DFT results

formula & case & theory & remark & result \\
\hline
Pt(MeCp)Me3 adsorbed on bare Cu2O(111) & associative (non-dissociative) adsorption at 0.81 nm⁻² & HSE06-D3//r²SCAN+rVV10 & not checked against measurements; partly dissociated, with a bond stretched by over 18% & adsorbate binding energy E$_b$ (more negative = stronger binding) -1.90 eV \\
MoCl$_5$ on free-standing monolayer MoS$_2$ with 1/16 of the top-layer S atoms removed & associative (non-dissociative) adsorption at 0.72 nm⁻² & rev-vdW-DF2//r²SCAN+rVV10 & not checked against measurements; the gap nearly closes, so it's sensitive to the cell and method; at best metastable, as a reacted form is lower in r2SCAN+rVV10 & adsorbate binding energy E$_b$ (more negative = stronger binding) -0.55 eV \\
N$_2$ on Rh(111) with 9.9 preadsorbed CO per nm² & slab area 1.01 × 10⁻¹⁴ cm² per cell & optB88-vdW//rev-vdW-DF2 & the same calculation in rev-vdW-DF2 missed its lab check on clean surfaces & adsorption energy ΔE$_{ads}$ (exothermic negative) -0.41 eV; adsorption energy relative to that on the clean surface (positive = destabilized) 0.22 eV \\
Ir(C5H7O2)3 adsorbed on B-modified Ir(111) (23.0 B adatoms per nm²) & 1.61 nm² cell, acac: acetylacetonate & RPBE//rev-vdW-DF2 & the same calculation in rev-vdW-DF2 missed its lab check on clean surfaces; the layer has a lower arrangement that the search missed; the search may have missed a lower arrangement of the layer & adsorption energy ΔE$_{ads}$ (exothermic negative) -0.24 eV \\